Computed values

crystal	symmetry	system	method	remark	result
CaF2	Fm-3m, no. 225	Cu–vacancy complex (Cu_{Ca}–V_{Ca}), in the lowest form on its migration path	PBEsol	a rival form or path lies close; the supercell may bias an open shell's anisotropy; not checked against measurements	lowest principal elastic dipole moment at charge -2 and EF = Ev (positive sign: defect expands the lattice) 4.4 eV; middle principal elastic dipole moment at charge -2, Fermi level at VBM (sign convention: positive expands the crystal) 4.8 eV; largest principal value of the elastic dipole tensor in charge state -2 with the Fermi level at the VBM (positive for lattice expansion) 11.7 eV
MnP-type NiSi	Pnma, no. 62	C substitutional on Si (C_{Si})	r2SCAN	not checked against measurements	lowest eigenvalue of the elastic dipole tensor (positive for lattice expansion) -8.8 eV; median of the three elastic dipole tensor eigenvalues (positive when the crystal tends to expand) -8.2 eV; highest principal component of the elastic dipole tensor, P_max (positive for expansion of the host) -1.9 eV